First-principles data

Task: estimate the HSE06 on r2SCAN geometries result for an O atom (bonded to 2 In and 1 Ga; 3.36 Å from the defect) at interstitial H (charge -1; as a hydroxyl; nearest metals Zn at 2.4 Å, In at 2.6 Å, In at 2.6 Å, Zn at 2.8 Å and In at 3.2 Å) in a-InGaZnO₄ (remark: such values missed their lab check; a learned potential made the glass; it may ionize in a larger cell; metals trap two of the electrons, and in HSE06 such forms are almost never as stable as charge +1; includes a lasting rearrangement of the glass).
Answer: electric quadrupole coupling constant C_Q of the O-17 nucleus 4.28 MHz